Task: estimate the r²SCAN result for hexagonal Al<sub>3</sub>PtTa<sub>2</sub> (No. 194).
Answer: Fermi-level DOS including spin-orbit effects 0.29 per eV per atom and atomization energy per atom with SOC 5.85 eV atom⁻¹

Task: estimate the r²SCAN result for orthorhombic GaYZn<sub>2</sub> (No. 38).
Answer: bulk resistivity times mean free path along the axis where the product is largest 29.0 ×10⁻¹⁶ Ω m²

Q: What does r²SCAN give for tetragonal As<sub>4</sub>Co<sub>3</sub>La<sub>2</sub>Rh (No. 115)?
A: The density of electronic states at ε<sub>F</sub> is 0.44 per eV per atom.

Q: What does r2SCAN+rVV10 give for triclinic C<sub>24</sub>H<sub>22</sub>CuN<sub>4</sub>O<sub>8</sub> (No. 2)?
A: The opposite-spin valence band edge below the VBM is 0.38 eV and the absolute difference between majority- and minority-spin CBM energies is 0.93 eV.

Task: estimate the r2SCAN+rVV10 result for Cs5Bi2At (I4/mcm).
Answer: d<sub>NN</sub>(Bi–Bi) 3.14 angstrom, nearest-neighbour Cs–Bi distance 3.81 angstrom and nearest-neighbour Cs–At distance 4.03 angstrom

Q: What does r2SCAN+rVV10 give for triclinic C<sub>8</sub>H<sub>36</sub>N<sub>4</sub>O<sub>16</sub>P<sub>4</sub> (No. 2)?
A: The hole effective mass along the b axis is 2.7 mₑ, the effective hole mass along a direction tilted 11° from the normal to the b–c plane is 15 mₑ and the hole effective mass m<sub>h</sub>* at 18° from the (001) normal is 33 mₑ.

Task: estimate the r2SCAN+rVV10 result for Pb3Ga2I8 (C2/m).
Answer: formation energy from the elements -0.5 eV atom⁻¹

Q: What does r²SCAN give for tetragonal AgAu<sub>6</sub>Bi (No. 123)?
A: The Fermi-level DOS including spin-orbit effects is 0.37 per eV per atom.

Q: What does r2SCAN+U give for BaNiReO6 (C2, No. 5)?
A: The m(Ni) is 0.99 μB.

Task: estimate the r2SCAN+rVV10 result for BaGeTe2 (C2/c).
Answer: energy separation ΔE to the next valence band 0.03 eV

Task: estimate the r²SCAN result for MgHfRhPt (F-43m).
Answer: 5d-projected local density of states at the Fermi level per eV per hafnium atom 0.55, 4d-projected local density of states at the Fermi level per eV per rhodium atom 0.73 and 5d-projected local density of states at the Fermi level per eV per platinum atom 0.37

Task: estimate the r²SCAN result for cubic In<sub>12</sub>Mn (No. 204) (remark: metallic, and in good metals electrons carry most of the heat).
Answer: ratio of bulk modulus to shear modulus 3.69, longitudinal sound velocity 2.83 km/s, sound velocity v<sub>T</sub> (shear mode) 1.26 km/s, average speed of sound 1.43 km/s, Debye temperature θ<sub>D</sub> 145 K and minimum phonon thermal conductivity 0.35 W/m-K

Task: estimate the r²SCAN result for monoclinic BBaBiO<sub>4</sub> (No. 12).
Answer: C44 17.8 GPa, C55 25.0 GPa, C66 21.6 GPa, C15 -8.6 GPa, C25 -2.8 GPa and C35 -5.6 GPa

Q: What does r²SCAN give for tetragonal CaCu<sub>3</sub>Y<sub>2</sub> (No. 123)?
A: The Bader volume averaged over Ca sites is 15.2 Å^3, the Bader volume averaged over Y sites is 16.6 Å^3 and the Bader volume averaged over Cu sites is 26.4 Å^3.

Q: What does r²SCAN give for hexagonal Ga<sub>4</sub>InSn (No. 191)?
A: The formation energy from the elements is 0.1 eV atom⁻¹.

Task: estimate the r²SCAN result for tetragonal Cu<sub>4</sub>La<sub>5</sub>Mg (No. 123).
Answer: absorptive part of the interband relative permittivity at 0.5 eV 50, absorptive part of the interband relative permittivity at 0.75 eV 31, absorptive part of the interband relative permittivity at 1 eV 23, absorptive part of the interband relative permittivity at 1.25 eV 21, absorptive part of the interband relative permittivity at 1.5 eV 19 and absorptive part of the interband relative permittivity at 2 eV 15